{"compound": "CH3CCHCCH2 on the Al-terminated (100) surface of RuAl", "method": "rev-vdW-DF2", "closest C(ads)–Al(surf) contact [Å]": 2.00, "longest C-C bond length in the adsorbate [Å]": 1.51}
{"compound": "CH2CH adsorbed on the N-precovered (13.8 nm⁻²), Al/Sc-terminated Al3Sc(111) surface", "system": "slab cell with a surface area of 1.16 nm²", "method": "rev-vdW-DF2", "remark": "the surface itself rearranges; the layer rearranges into a higher form than its reference, and a lower one may exist; the layer has a lower arrangement that the search missed; the layer is metastable", "closest C(ads)–Al(surf) contact [Å]": 2.02, "closest C(ads)–Sc(surf) contact [Å]": 2.39, "closest H(ads)–Sc(surf) contact [Å]": 2.25, "maximum C-H bond length within the adsorbate [Å]": 1.12, "intramolecular C–C bond length of the adsorbed species [Å]": 1.55}
{"compound": "CH2CH adsorbed on Al-terminated θ-CuAl2(001)", "method": "rev-vdW-DF2", "closest C(ads)–Al(surf) contact [Å]": 2.00, "d(C–H) in the adsorbate [Å]": 1.11, "intramolecular C–C bond length of the adsorbed species [Å]": 1.54}
{"compound": "C2H2 adsorbed on the I-precovered (3.2 nm⁻²), Al/Ni-terminated NiAl(110) surface", "system": "slab cell with a surface area of 0.94 nm²", "method": "rev-vdW-DF2", "closest C(ads)–Al(surf) contact [Å]": 2.03, "closest C(ads)–Ni(surf) contact [Å]": 2.09, "d(C–H) in the adsorbate [Å]": 1.10, "intramolecular C–C bond length of the adsorbed species [Å]": 1.41}